[DFT-PBE] GeSi4 (R3m), +1% uniaxial strain along [0001]: theoretical E_gap = 0.53 eV; vs experiment: Si0.8Ge0.2 (alloy, amorphous): optical gap = 1.62 eV (film, hydrogenated (a-Si1-xGex:H), glow discharge)
[DFT-PBEsol] CuGaO2 (P63/mmc), on the lattice of CuInO2: theoretical E_gap = 0.00 eV; vs experiment: unstrained CuGaO2 (phase not stated): optical gap = 3.6 eV (direct absorption edge, at F and L points)